| compound | space group | theory | bulk modulus B0 [GPa] |
|---|---|---|---|
| GeSSnTe | #11 | PET-OMAD-S (machine-learned potential) | 43 |
| PbZnTe2 (lead zinc telluride) | #12 | SevenNet-0 (machine-learned potential) | 21 |